DFT results

Compound	Case	Method	Remark	Activation barrier from the adsorbed reactant [eV]
decomposition of surface-bound N2O to surface-bound N2 and O on Ir(111) with 2.9 coadsorbed PF3 per nm²	simulation cell of 1.03 nm² in the surface plane	RPBE//rev-vdW-DF2	the reactant is unbound in this method, so this means little	0.17